Calculated properties

ordered Sr0.8Ca0.2O [C2/m] was studied in r2SCAN, where its magnetic moment equals 0.00 μB/atom.